Simulation summary

10^19.95 cm⁻³ Ga-doped germanium grown at a temperature of 650 °C | Our DFT code (r2SCAN) | log10 hole carrier concentration (cm-3): 19.95 | acceptor level above the valence band maximum: 0.00847 eV | thermodynamic supersaturation: -0.549 eV
MoS₂ (dopant: Nb, doping density: 10^19.5/cm³, growth: 700 °C at anion share 0) | VASP (PBEsol) | log10 hole carrier concentration (cm-3): 19.04 | thermodynamic supersaturation: -0.197 eV
SnS (dopant: Li, doping density: 10^19.3/cm³, growth: 525 °C at anion share 0.7) | Our DFT code (r2SCAN) | log10 hole carrier concentration (cm-3): 19.95 | common logarithm of the compensating charge per cubic centimetre: 13.83 | log₁₀ solid solubility (cm⁻³): 20.46 | thermodynamic supersaturation: -0.326 eV
WSe₂ (dopant: Nb, doping density: 10^20.56/cm³, growth: 650 °C at anion share 0.3) | VASP (PBEsol) | log10 hole carrier concentration (cm-3): 20.56 | acceptor level above the valence band maximum: 0.0789 eV | thermodynamic supersaturation: -0.202 eV